Simulation summary

## Te on S's site beside a vacancy of S in the same plane in free-standing monolayer 2H-MoS2
HSE06 results
remark: not checked against measurements
E_f^0 referenced to solid tellurium and α-sulfur: 3.91 eV

## freestanding 1T-HfS2 monolayer with one Si adatom
HSE06 results
remark: depends on the cell's size; not checked against measurements
formation energy when neutral (from diamond-structure Si): 2.58 eV